At the r2SCAN level, Ti2FeNiSb2 (R3m, rhombohedral) (at 300 K) shows a lattice thermal conductivity along the a axis of 17 W/mK, a LTC along the b-axis of 17 W/mK and a lattice thermal conductivity along the c axis of 17 W/mK.
At the r2SCAN + spin-orbit coupling level, n-type carriers in LaTeCl (P4/nmm, tetragonal) (remark: The undoped crystal's own electrons and holes change the coefficient by 10 μV/K or more up to 10¹⁸ per cm³ at 900 K, and the second set's often at heavier doping and lower temperature too. Those values hang on the gap, and on giving electrons and holes the same relaxation time. r2SCAN usually makes a gap too narrow. HSE06 gives these bands a gap of 0.89 eV) shows a maximum S²σ/τ at 300 K of 3.1 ×10¹⁰ W/(m K² s), a maximum S²σ/τ at 600 K of 8.3 ×10¹⁰ W/(m K² s) and a maximum S²σ/τ at 900 K of 14 ×10¹⁰ W/(m K² s).
At the r2SCAN+rVV10 level, Gd3Au3Sb4 (I-43d, cubic) shows a Gd spin moment magnitude (with SOC) of 7.03 Bohr magnetons.
At the r2SCAN level, Mn2FeGe5 (P-4n2, tetragonal) shows a r.m.s. amplitude of thermal vibration of Mn along the c-axis at T = 298 K of 0.076 Å, an rms displacement of Mn perpendicular to c at 298 K of 0.067 Å, a r.m.s. amplitude of thermal vibration of Fe along the c-axis at T = 298 K of 0.073 Å, an rms displacement of Fe perpendicular to c at 298 K of 0.069 Å, a r.m.s. amplitude of thermal vibration of Ge along the c-axis at T = 298 K of 0.093 Å and an rms displacement of Ge perpendicular to c at 298 K of 0.085 Å.
At the HSE06 + spin-orbit coupling level, n-type carriers in red copper oxide (Fd-3m, cubic) shows a thermopower at 300 K for a doping level of 1e+18 cm⁻³ of -493 μV K⁻¹, a thermopower at 300 K for a doping level of 1e+19 cm⁻³ of -297 μV K⁻¹, a thermopower at 300 K for a doping level of 1e+20 cm⁻³ of -123 μV K⁻¹ and a thermopower at 300 K for a doping level of 1e+21 cm⁻³ of -30 μV K⁻¹.
According to r2SCAN+rVV10, Ga4SnSb2Te (I-42m, tetragonal) has a constant-volume specific heat (Cv, 298 K) of 0.248 J/g·K.
At the HSE06 level, holes in Sc2W3O12 (Pbcn) (remark: The holes are so heavy that they may hop rather than move in bands, which the calculation assumes) shows a thermopower at 600 K for a doping level of 1e+18 cm⁻³ of 793 μV K⁻¹, a thermopower at 600 K for a doping level of 1e+19 cm⁻³ of 594 μV K⁻¹, a thermopower at 600 K for a doping level of 1e+20 cm⁻³ of 396 μV K⁻¹ and a thermopower at 600 K for a doping level of 1e+21 cm⁻³ of 203 μV K⁻¹.
According to r2SCAN, Ho2O2Se (P-3m1) has a vibrational Helmholtz free energy at 50 K of 47 meV/atom, a vibrational Helmholtz free energy at 100 K of 44 meV/atom, a vibrational Helmholtz free energy at 200 K of 30 meV/atom, a vibrational Helmholtz free energy at 298 K of 7 meV/atom, a vibrational Helmholtz free energy at 600 K of -104 meV/atom and a vibrational Helmholtz free energy at 1000 K of -309 meV/atom.
According to r2SCAN, LiB13C2 (Imma, orthorhombic) has an average on-site force constant of Li of 25 N/m, an average on-site force constant of B of 376 N/m and an average on-site force constant of C of 552 N/m.
According to r2SCAN, BaCuSi2P3 (P21/m, monoclinic) has a phonon cut-off frequency ν_max of 518 1/cm, a mean vibrational frequency of 241 1/cm, a T_D derived from the average phonon frequency of 462 K, a largest phonon DOS gap of 24 1/cm, a vibrational energy at 0 K of 44.8 meV/atom and a constant-volume specific heat (Cv, 298 K) of 0.434 J/g·K.
According to r2SCAN + spin-orbit coupling, GeS2 (P42/nmc) has an a-axis Seebeck coefficient α_a (undoped, T = 900 K) of -369 μV K⁻¹ and a c-axis Seebeck coefficient α_c (undoped, T = 900 K) of -903 μV K⁻¹.
According to r2SCAN, LiAlGe (F-43m, cubic) has a root-mean-square displacement of Li along one axis at 0 K of 0.088 Å, a root-mean-square displacement of Al along one axis at 0 K of 0.052 Å and a root-mean-square displacement of Ge along one axis at 0 K of 0.041 Å.
At the HSE06 + spin-orbit coupling level, CaSn5Te6 (C2/m, monoclinic) shows an intrinsic carrier conc. (T = 300 K) of 7.1e+13 cm⁻³, an intrinsic carrier conc. (T = 600 K) of 6.3e+16 cm⁻³ and an intrinsic carrier conc. (T = 900 K) of 1.2e+18 cm⁻³.
According to r2SCAN, RbScCr2O8 (P-3m1) (remark: has imaginary modes) has a high-frequency relative permittivity of 3.29, an ε_ion of 5.94, an index of refraction (n) of 1.81, a refractive index anisotropy (Δn) of 0.130, a normal-incidence reflectivity from ε_∞ of 0.084 and an electronic polarisability of 21.2 Å³ per formula unit.
At the r2SCAN + spin-orbit coupling level, n-type carriers in lanthanum indium oxide (Imma, orthorhombic) shows a thermopower at 900 K for a doping level of 1e+18 cm⁻³ of -538 μV K⁻¹, a thermopower at 900 K for a doping level of 1e+19 cm⁻³ of -342 μV K⁻¹ and a thermopower at 900 K for a doping level of 1e+20 cm⁻³ of -159 μV K⁻¹.
According to r2SCAN, Ta3AsP6O24 (R3, rhombohedral) (remark: signs depend on the cell's orientation) has an EO coefficient r33 of -6.90 pm/V, an EO coefficient r13 of -3.96 pm/V, an EO coefficient r51 of -3.50 pm/V, an EO coefficient r11 of -2.58 pm/V, an EO coefficient r41 of 2.08 pm/V and an EO coefficient r22 of -0.95 pm/V.